{"formula": "HgZn3Se4", "sg": "Fmm2, orthorhombic", "case": "Aem2 order", "xc": "Stillinger-Weber (force field)", "relative energy E_rel (reference: Pmm2 ordering) [meV/atom]": -1.247}
{"formula": "SnLa4Mg3", "sg": "R-3m, rhombohedral", "xc": "SCAN", "calculated bandgap energy [eV]": 0.00}
{"formula": "CuPb2O2Cl2", "sg": "I4/mmm, tetragonal", "xc": "r2SCAN+rVV10", "volume [Å3/atom]": 17.9}
{"formula": "Fe2CoPd3", "sg": "P2/m", "xc": "optPBE-vdW", "volume [Å3/atom]": 13.8}
{"formula": "C6H2B2Cl2O4", "sg": "P-1, triclinic", "xc": "RS-DDH", "calculated lowest direct bandgap [eV]": 6.136}
{"formula": "Nb3Ru", "sg": "Pm-3n", "case": "+1% uniaxial strain along [111], other dimensions held", "xc": "r2SCAN+rVV10", "density of states within about 0.2 eV of the Fermi energy [states/eV per atom]": 0.667, "energy relative to the unstrained structure [meV/atom]": 1.564, "σ (uniaxial, tension positive) [GPa]": 2.955}
{"formula": "Hf2SnS5Te", "sg": "P3m1", "case": "+1.5% biaxial strain in the (0001) plane", "xc": "rev-vdW-DF2", "density of states within about 0.2 eV of the Fermi energy [states/eV per atom]": 0.135, "energy relative to the unstrained structure [meV/atom]": 3.791, "mean in-plane stress (negative in compression) [GPa]": 1.841}
{"formula": "HgHfN2", "sg": "P3m1", "xc": "vdW-DF-C09", "calculated lowest direct bandgap [eV]": 0.411}